{"compound": "AuCl (gold(I) chloride)", "space_group": "No. 141", "method": "PBEsol", "conduction-band effective mass [m0]": 0.17}
{"compound": "MgHfIrGa", "space_group": "No. 216", "method": "r2SCAN", "conduction-band effective mass [m0]": 1.42}
{"compound": "Hf₄Ni₄AlGaSb₂", "space_group": "No. 82", "method": "HLE17", "remark": "doubtful: the gap is so narrow that the bands may be inverted", "conduction-band effective mass [m0]": 0.41}
{"compound": "Pb3Zn3Te4Se2", "space_group": "P1", "method": "r2SCAN+rVV10", "remark": "doubtful", "conduction-band effective mass [m0]": 0.29}
{"compound": "RaSrSTe", "space_group": "No. 160", "method": "rVV10", "conduction-band effective mass [m0]": 0.41}
{"compound": "In2SeS", "space_group": "P2/m", "method": "PBEsol", "remark": "doubtful: it relaxed to a cell whose proportions differ from the given one's by over 8%", "conduction-band effective mass [m0]": 0.28}
{"compound": "Rb2HgSiSe4", "space_group": "I-42m", "method": "TASK", "conduction-band effective mass [m0]": 0.97}
{"compound": "Ba2Mg3CdSb4", "space_group": "C222", "method": "HSE06", "conduction-band effective mass [m0]": 0.28}
{"compound": "Ca2MgAl6C6", "space_group": "P-31m", "method": "WC", "conduction-band effective mass [m0]": 0.39}
{"compound": "K₄SiGeSb₄", "space_group": "No. 23", "method": "LDA", "remark": "doubtful: the gap is so narrow that the bands may be inverted", "conduction-band effective mass [m0]": 0.42}
{"compound": "BeCu2Br3Cl", "space_group": "Cm", "method": "BEEF-vdW", "conduction-band effective mass [m0]": 0.31}
{"compound": "PbSb₂SnO₆", "space_group": "No. 146", "method": "PBEsol", "conduction-band effective mass [m0]": 0.40}
{"compound": "Mg₃Cd₃S₄Te₂", "space_group": "No. 156", "method": "HSE06", "conduction-band effective mass [m0]": 0.21}
{"compound": "BaIn2P2", "space_group": "R-3m", "method": "r2SCAN", "conduction-band effective mass [m0]": 0.08}
{"compound": "RbCdSbBr3Cl3", "space_group": "P1", "method": "PBEsol", "remark": "doubtful", "conduction-band effective mass [m0]": 1.08}
{"compound": "K₂Na₂HfTe₄", "space_group": "No. 21", "method": "MS0", "conduction-band effective mass [m0]": 1.19}
{"compound": "CsKLi₂Te₂", "space_group": "No. 164", "method": "r2SCAN", "conduction-band effective mass [m0]": 0.29}
{"compound": "LaInCN2O2", "space_group": "P3m1", "method": "PBEsol", "conduction-band effective mass [m0]": 0.75}
{"compound": "PbGe₂Cl₆", "space_group": "No. 12", "method": "LAK", "conduction-band effective mass [m0]": 0.54}
{"compound": "W4Se5STe2", "space_group": "P1", "method": "rVV10", "remark": "doubtful: it relaxed to a cell whose proportions differ from the given one's by over 8%", "conduction-band effective mass [m0]": 0.53}
{"compound": "AgTlInAlF₆", "space_group": "No. 216", "method": "LDA", "conduction-band effective mass [m0]": 0.50}
{"compound": "CdIn2GeO6", "space_group": "R-3", "method": "PBEsol", "conduction-band effective mass [m0]": 0.16}
{"compound": "CsYLuF₇", "space_group": "No. 38", "method": "PBEsol", "conduction-band effective mass [m0]": 0.53}
{"compound": "RbCdAs", "space_group": "No. 129", "method": "r2SCAN", "conduction-band effective mass [m0]": 0.10}
{"compound": "CdHgZn₃S₅", "space_group": "No. 44", "method": "PBEsol", "conduction-band effective mass [m0]": 0.12}
{"compound": "Ge₂TeS₂", "space_group": "No. 9", "method": "PBEsol", "conduction-band effective mass [m0]": 0.84}
{"compound": "Ra₂SrS₃", "space_group": "No. 71", "method": "PBEsol", "remark": "doubtful", "conduction-band effective mass [m0]": 0.43}
{"compound": "InBAl₂Sb₄", "space_group": "No. 82", "method": "r2SCAN", "remark": "doubtful", "conduction-band effective mass [m0]": 0.20}
{"compound": "YInSe₃", "space_group": "No. 161", "method": "r2SCAN", "conduction-band effective mass [m0]": 0.30}
{"compound": "SnGe2SiO8", "space_group": "Cmmm", "method": "AM05", "conduction-band effective mass [m0]": 0.27}
{"compound": "Ba₄TeO₃", "space_group": "No. 221", "method": "HSE06", "conduction-band effective mass [m0]": 0.45}
{"compound": "Pb₆ZnTe₇", "space_group": "No. 139", "method": "PBEsol", "conduction-band effective mass [m0]": 0.12}